Compound; Functional; Remark; Result
gas-phase reaction Ga(NEt2)3 + NH3 → Ga(NH2)(NEt2)2 + HNEt2; r2SCAN-D4//PBE0-D3(BJ); "not checked against measurements; the saddle lies below the separated products; the reactants first form a complex; the barrier from the reactants' complex may be much higher"; activation enthalpy at 298 K (one step, from separated reactants) -16.8 kJ/mol
the gas-phase reaction Al(CH3CH(CH2)CH3)2(EtCp) → Al(CH3CH(CH2)CH3)(EtCp)(CH3) + CH3CHCH2; RPBE//PBE0-D3(BJ); "the same calculation in ωB97M-V missed its lab check on main-group barriers; a bond opens before this saddle, over an unknown barrier"; activation enthalpy at 298 K (one step) 153.3 kJ/mol
gas-phase reaction Sn(OMe)2 → SnH(OMe) + HCHO; ωB97M(2)//PBE0-D3(BJ); "not checked against measurements; the saddle lies below the separated products"; activation enthalpy at 298 K (one step) 148.7 kJ/mol
the gas-phase reaction Sc(OMe)3 → ScH(OMe)2 + HCHO; ωB97M(2)//PBE0-D3(BJ); "not checked against measurements; the saddle lies below the separated products"; activation enthalpy at 298 K (one step) 182.2 kJ/mol